Computed values

monoclinic MgPb<sub>3</sub>S<sub>4</sub> in C2/m, #12 by r²SCAN → calculated band-gap energy 1.03 eV
CsLaIn2I6 in R3 by r2SCAN+D3(BJ) → calculated band-gap energy 2.41 eV